Simulation summary

Al diffusion in bulk Cu by rev-vdW-DF2 (remark: the same calculation in r2SCAN missed its lab check) -> energy difference between substitutional Al and the most stable state of Al there 0.00 eV, E(Al_Cu + V_Cu pair) − E(most stable Al state there) 1.07 eV
Al atom migration along the coincidence-matched Ir(111)/TiN(111) heterointerface with N-terminated TiN, surface cell ratio 16:13, misorientation 13.9°, ε1 = 0.8% and ε2 = 0.8% in TiN by RPBE (remark: the same calculation in r2SCAN missed its lab check; an idealized interface) -> energy difference between substitutional Al and the most stable state of Al there 0.00 eV, E(Al_Ir + V_Ir pair) − E(most stable Al state there) 0.47 eV, energy of the Al interstitial/interstitialcy relative to the lowest-energy Al configuration there 0.25 eV
migration of Al atoms through the bulk rhodium lattice by RPBE (remark: the same calculation in r2SCAN missed its lab check) -> energy difference between substitutional Al and the most stable state of Al there 0.00 eV, E(Al_Rh + V_Rh pair) − E(most stable Al state there) 1.66 eV
intergranular diffusion of Al along the Σ13 (510)[001] symmetric tilt grain boundary of bcc Mo by r²SCAN (remark: this method missed its lab check) -> energy difference between substitutional Al and the most stable state of Al there 0.00 eV, E(Al_Mo + V_Mo pair) − E(most stable Al state there) 1.16 eV, energy of the Al interstitial/interstitialcy relative to the lowest-energy Al configuration there 0.78 eV